Calculated properties

Within ωB97X-D3(BJ), gaseous TiCl (name: titanium monochloride) is found to have a Hirshfeld charge on the Ti atom of 0.31 e, a Hirshfeld charge on the Cl atom of -0.31 e, a Hirshfeld spin population on the Ti atom of 2.94 and a Hirshfeld spin population on the Cl atom of 0.06.
A Zn atom (neighbours O at 2.00, 2.02, 2.03, 2.10 and 2.29 Å; H at 1.79 Å; nearest metal Ga at 2.87 Å; 1.79 Å from the defect) at interstitial H (charge 0; as H on metal; nearest metals Zn at 1.8 Å, Ga at 2.8 Å, Zn at 2.9 Å, Zn at 3.0 Å and Zn at 3.2 Å) in amorphous InGaZnO_x (In/Ga/Zn molar ratio 1/3/6) was studied in HSE06 on r2SCAN geometries (remark: a learned potential made the glass; the structure isn't a minimum in HSE06; this form is never the stable one in HSE06), where its net s spin on the atom (in its PAW sphere) equals 0.000 electrons, its net p spin on the atom (in its PAW sphere) equals 0.021 electrons and its net d spin on the atom (in its PAW sphere) equals 0.058 electrons.
Within r²SCAN, LuNiSn4 (Cmmm, orthorhombic) (structure optimized with r2SCAN, axes chosen so that b > c > a) is found to have a ballistic conductance per area (across the (111) plane) of 0.440 ×10¹⁵ S/m².
hydrogen interstitial (H_i) in amorphous In-Zn oxide with In:Zn = 1:3 (site average) was studied in HSE (remark: a learned potential made the glass; not checked against measurements; only 7 of 28 sites gave a value; in r2SCAN it would probably ionise first at some sites; a larger cell would probably lower r2SCAN's barrier at most sites), where its lowest single-hop barrier (charge -1, from H on metal to a hydroxyl) equals 1.05 eV.
the F-43m phase of InP with C-for-In substitution at 6.25% of the In positions (doping level 1.2×10²¹ cm⁻³) (periodic array of neutral dopants, at the undoped r2SCAN+rVV10 lattice, site symmetry 3m, no spin-orbit coupling) was studied in HSE06 on r2SCAN geometries (remark: not checked against measurements; another form is close in energy, and other methods may prefer it), where its shift of the conduction band edge on doping (aligned at the host's cores) equals -0.398 eV, its spectral weight kept by the conduction band edge equals 61 %, its share of the conduction band edge on C equals 3.6 % and its spin splitting of the conduction band edge (minority minus majority) equals 0.058 eV.
Within HSE06-D3//r2SCAN+rVV10, Cl* on Si(100)-(2×1) (1 OH + 1 H per dimer, all OH on the same side of the row) (θ = 0.85 nm⁻²) (remark: not checked against measurements; a bond of the surface opens) is found to have an adsorption energy (negative if bound) of -2.16 eV and an adsorption energy (against half a free Cl2 molecule) of -0.84 eV.
the gas-phase reaction Co(OAc)3 → Co(OAc)2 + OAc was studied in a collision-limit estimate on r2SCAN-D4//PBE0-D3(BJ) (remark: not checked against measurements; the functionals disagree widely), where its log10 of an upper bound on the high-pressure rate constant in s⁻¹ (200 °C) equals -7.0, its log10 of an upper bound on the high-pressure rate constant in s⁻¹ (300 °C) equals -2.0 and its log10 of an upper bound on the high-pressure rate constant in s⁻¹ (400 °C) equals 1.5.
Within r2SCAN+rVV10, perovskite-structured CdTiO3 (stress-free, space group Pna21) (remark: not checked against measurements) is found to have an effective coordination number of Ti of 5.8, a largest displacement of Ti from its ideal site of 0.08 Å and a largest displacement of O from its ideal site of 0.55 Å.
gaseous InF(OH) (name: fluoro(hydroxo)indium) was studied in binary-encounter-Bethe (BEB) theory on Hartree-Fock orbitals with an ωB97M-V threshold (remark: not checked against measurements), where its electron-impact ionization rate coefficient (Maxwellian electrons, kT = 2 eV) equals 1.2e-16 m³/s, its electron-impact ionization rate coefficient (Maxwellian electrons, kT = 3 eV) equals 9.4e-16 m³/s, its electron-impact ionization rate coefficient (Maxwellian electrons, kT = 5 eV) equals 6.3e-15 m³/s and its electron-impact ionization rate coefficient (Maxwellian electrons, kT = 10 eV) equals 3.6e-14 m³/s.
A Cl atom (in Cl4Mo; bonded to Mo; one of 2 alike) of the adsorbed product of the step O-H* + MoCl5 → O-MoCl4* + HCl on OH-terminated α-cristobalite SiO2(101) bearing 4.9 single Si–OH groups per square nanometer (θ = 0.61 nm⁻²) was studied in PBEsol ΔSCF on r2SCAN+rVV10 geometries (remark: its lab check passed, but had no case like this; the product may have lower forms), where its core-level Cl 2p3/2 binding energy (from the vacuum level of the adsorbate-free surface, calibrated to one measured line) equals 205.37 eV.
H migration by the interstitial mechanism in monoclinic ZrO2 (P21/c) (path: the lowest for long-range travel within one plane, charge +1) was studied in HSE (remark: a rival form or path lies close; not checked against measurements), where its migration volume (positive if pressure raises the barrier) equals 1.2 Å³, its slope of the migration barrier with tensile biaxial strain in the (001) plane equals 0 meV/% and its slope of the migration barrier with tensile strain under uniaxial stress along [100] equals 2 meV/%.
Within r²SCAN, hydrogen interstitial (H_i) in amorphous In-Zn oxide with In:Zn = 1:5 (remark: a learned potential made the glass; not checked against measurements; the RPA puts such levels lower in energy) is found to have a standard deviation over samples of the transition level (+1/-1, between each charge's most stable site, counting only the hydride at -1) of 0.17 eV.
The reaction HfCl4 → HfCl3* + Cl* at a full inhibitor layer of ethanol (bound by EtOH → C2H5O* + ½ H2; 4.7 per nm²), less one molecule per cell, on clean Cu(111) (1.48 nm² surface unit cell, gas-phase pressure of 10 Pa) was studied in transition-state theory on optB88-vdW//r2SCAN+rVV10 (remark: not checked against measurements; the inhibitors move aside, over an unknown barrier; with estimated vibrations), where its log10 of the reverse rate constant in s⁻¹ (250 °C) equals 11.7.
Within rev-vdW-DF2, an 8-layer stack of MoS2 in AbA BcB CaC AbA BcB CaC AbA BcB stacking (sites lettered from the bottom, anions in capitals) (remark: not checked against measurements) is found to have a mean electrostatic potential at layer 2's atoms minus layer 1's (from the bottom) of -53.2 mV, a mean electrostatic potential at layer 3's atoms minus layer 2's (from the bottom) of -63.3 mV, a mean electrostatic potential at layer 4's atoms minus layer 3's (from the bottom) of -63.2 mV, a mean electrostatic potential at layer 5's atoms minus layer 4's (from the bottom) of -63.4 mV, a mean electrostatic potential at layer 6's atoms minus layer 5's (from the bottom) of -63.3 mV and a mean electrostatic potential at layer 7's atoms minus layer 6's (from the bottom) of -63.4 mV.
Within a mean-field microkinetic model on optB88-vdW//rev-vdW-DF2 (worse than guessing on published processes), RuF5/AlH(CH3)2 thermal ALD of RuAl (RuF5 dosed first) on Al-terminated RuAl(100) (doses: 10 Pa for 2 s then 100 Pa for 10 s, with 5 s purges) (remark: this model missed its lab check; saturation is unsure, as dense layers rebuild the surface; self-limited growth, off the film's composition, with solid C favoured) is found to have a net Al growth per cycle (100 °C) of 0.00 atoms/nm² and a net Ru growth per cycle (100 °C) of 7.2 atoms/nm².
the fluorine-on-oxygen substitutional defect in amorphous indium-gallium-zinc oxide (In:Ga:Zn molar ratio of 1:1:4) (original site bonds O–Ga 1.84 Å, O–Zn 1.92 Å, O–In 2.17 Å, EF = E_CBM, chemical potentials from ½F2 and ½O2) was studied in HSE (remark: a learned potential made the glass; not checked against measurements; one site in one model), where its formation energy (charge +1) equals -1.13 eV and its formation energy (charge -1) equals 0.10 eV.
Within harmonic transition-state theory on optB88-vdW//rev-vdW-DF2, the surface dissociation step Ti(NH)Cl3* + * → Ti(NH)Cl2* + Cl* on N/Ti-terminated TiN(100) (remark: the same calculation in rev-vdW-DF2 missed its lab check on barriers) is found to have a log10 of the forward rate constant in s⁻¹ (200 °C) of 4.2, a log10 of the forward rate constant in s⁻¹ (300 °C) of 5.7, a log10 of the forward rate constant in s⁻¹ (400 °C) of 6.8 and a log10 of the backward rate constant in s⁻¹ (300 °C, per site at unit coverages) of 9.6.
Within harmonic transition-state theory on RPBE//rev-vdW-DF2, the surface reaction Rh(CH2CHCH2)(CO)2(a) → Rh(CH2CHCH2)(CO)(a) + CO(a) on Si-terminated MnP-structured RhSi(011) (axes b < a < c) is found to have a log10 of the forward rate constant in s⁻¹ (200 °C) of 9.4, a log10 of the forward rate constant in s⁻¹ (300 °C) of 10.1, a log10 of the forward rate constant in s⁻¹ (400 °C) of 10.6, a log10 of the backward rate constant in s⁻¹ (300 °C, per site at unit coverages) of 5.2 and a log10 of the reaction probability per collision from the gas (300 °C) of -0.9.
the antipolar Pbca phase of HfO2 with Al substituted on 6.25% of the cation sites and 1.56% of the O sites vacant for charge compensation (coherent with the (111) plane of the polar phase at -2% biaxial strain, in its own most stable orientation, one SQS supercell (Hf30Al2O63)) was studied in r2SCAN+rVV10 (remark: not checked against measurements), where its calculated band gap (counting any defect levels) equals 4.08 eV.
PH3 on Ru(0001) precovered with 0.25 ML O in hcp sites, (2×2) cell (molecular adsorption, coverage 0.99 nm⁻²) was studied in rev-vdW-DF2 (remark: not checked against measurements; at best metastable, as a reacted form is lower in r2SCAN+rVV10), where its adsorption energy (negative if bound) equals -1.82 eV.
Within r²SCAN, an In atom (bonded to 7 O; to 6 O without the defect; 3.46 Å from the defect) at an O vacancy holding two H (charge 0; as two H on metals; the missing O was bonded to 4 In; nearest metals In at 2.1 Å, In at 2.2 Å, In at 2.6 Å, In at 2.6 Å and In at 3.5 Å) in amorphous In-Ga oxide (In:Ga = 2:1) (remark: not checked against measurements; a learned potential made the glass; with the core hole its sign may differ) is found to have an initial-state In 1s binding-energy shift (relative to its element's mean in the defect-free film) of 0.02 eV and an initial-state In 1s binding-energy shift (relative to the same atom without the defect) of 0.00 eV.
The recoil ejection of Mo from the surface of Mo(110), with half a layer of O in threefold hollows (2×1) (kick along the outward normal to the Mo atom, which has 10 Mo-Mo and 1 Mo-O bonds to the surface and lies 1.20 Å below the highest atom, 1.12 nm² cell at 0 K, one trajectory after a recoil of 9.246 eV) was studied in r2SCAN molecular dynamics, where its kinetic energy of the Mo along the normal (at 13.78 fs) equals 7.69 eV, its kinetic energy of the Mo along the normal (at 25.75 fs) equals 6.16 eV, its kinetic energy of the Mo along the normal (at 41.68 fs) equals 5.03 eV, its kinetic energy of the Mo along the normal (at 59.28 fs) equals 4.03 eV, its kinetic energy of the Mo along the normal (at 77.28 fs) equals 3.20 eV and its kinetic energy of the Mo along the normal (at 98.28 fs) equals 2.23 eV.
Within one-shot HSE06 on r2SCAN+rVV10 orbitals and geometries, a freestanding HfO2 membrane with (101) faces and 5 cation layers, derived from the tetragonal P42/nmc polymorph (Miller indices referred to a 3.6 × 3.6 × 5.2 Å cell, 2 H2O adsorbed per 45 Å² surface cell on each side) (remark: not checked against measurements; it may have no barrier to the lower form; only metastable) is found to have an energy relative to the bulk monoclinic (P21/c) phase and free H2O at 0 K of 220.0 meV per cation.
An H atom (neighbours In at 1.86 Å (which has 5 O), In at 1.96 Å (5 O); nearest O at 2.63 and 2.71 Å) at interstitial H (charge -1; as H on metal; nearest metals In at 1.9 Å, In at 2.0 Å, Zn at 3.1 Å, Zn at 3.3 Å and Zn at 3.5 Å) in amorphous InGaZnO_x (In/Ga/Zn molar ratio 2/1/2) was studied in LAK on r2SCAN geometries (remark: such values missed their lab check, which had only other elements; a learned potential made the glass; usually not the lowest form at this charge; includes a lasting rearrangement of the glass), where its quadrupole coupling C_Q of ²H equals 0.069 MHz and its field-gradient asymmetry η equals 0.07.